Computed values

We ran r²SCAN on a neutral Mg vacancy (V_Mg) (next to 12 Mg) in Mg14NbBi in P-6m2 (48-atom cell, from the pure elements) and found that its energy of formation is 0.6 eV.
When a sheet of ZnPS3 in R-3 (1 layer) is calculated with r²SCAN+D3(BJ), the calculated minimum direct band gap is 2.962 eV.
We ran mBEEF on a neutral La vacancy (V_La) (site 4 of 5) in MgLa12In3 in P4/mmm (32-atom cell) and found that its electronic density of states near the Fermi level (within about 0.4 eV) is 1.284 states/eV per atom.
We ran HISS on Hf4ZrS4Se6 in Cm and found that its calculated band-gap energy is 1.6 eV.
We ran r²SCAN on In3Ga3As4Sb2 in Pmm2 and found that its a is 4.266 angstrom, its cell length b is 4.271 angstrom and its c is 18.20 angstrom.
We ran HSE06 on the GdZnPO(11-20) surface in R-3m (5.8 Å film) and found that its total magnetic moment per atom is 1.8 μB per atom.
We ran HSE06 on Ra2GeO4 in I4/mmm and found that its a is 4.055 angstrom, its c is 13.48 angstrom, its ρ_calc is 8.816 g cm⁻³, its mean distance to the closest neighbouring atom is 2.167 angstrom and its shortest interatomic distance d_min is 1.844 angstrom.
When In substituting for Ga (In_Ga) in RbGaH2 in Pnma (1 in 16) is calculated with DD-r²SCANH+SOC, the calculated largest energy gap near the Fermi level is 2.662 eV and the calculated E_gap (HOMO-LUMO) is 2.662 eV.
When Pt substituting for Ge in orthorhombic CuGeO3 in Pmma (1 in 8) is calculated with rev-vdW-DF2+U (remark: not the ground state), the total magnetic moment per cell is 8 μB and the largest single-site spin moment (m_max) is 0.688 μB.
We ran MACE-MPA-0 (machine-learned potential) on the (001) surface of ScHfAg in Pnma (6.0 Å film) and found that its surface energy σ is 2.0 J/m^2.
When the ZnSeF(100) surface in C2 (6.8 Å film) is calculated with r²SCAN, the ionization energy is 6.6 eV.
We ran DD-r²SCANH on a neutral Al vacancy (V_Al) (site 2 of 8) in Al8N7P in Cm (32-atom cell) and found that its calculated E_gap (HOMO-LUMO) is 0.000 eV.